Computed values

r2SCAN gives a neutral Li antisite on the Re site (LiRe) in Li2O3Re (R-3c, No. 167) (48 atoms/cell) a mean density of states in a window of roughly ±0.4 eV centred on E_F of 0.167 states/eV per atom, a spin polarization ratio near the Fermi energy of 25.74 %, a M_tot per cell of 11.96 μB and a largest local spin magnetic moment μ_spin of 1.757 μB.
PBEsol predicts that the neutral O interstitial (O_i) in EuFe4P12 (Im-3, No. 204) (34 atoms/cell) has a mean density of states in a window of roughly ±0.4 eV centred on E_F of 0.522 states/eV per atom, a spin polarization ratio near the Fermi energy of 55.83 %, a M_tot per cell of 12.26 μB and a largest local spin magnetic moment μ_spin of 6.525 μB.
HSE12 gives Sc3Ni8In (R3m) a mean density of states in a window of roughly ±0.4 eV centred on E_F of 0.494 states/eV per atom.
HISS gives a neutral vacant Se site (VSe) (3-fold site) in Se3Ti2 (P21/m, No. 11) (30 atoms/cell) (remark: doubtful: the average over energy may be far from the value at the Fermi level itself, and can even change the other way) a mean density of states in a window of roughly ±0.4 eV centred on E_F of 0.208 states/eV per atom.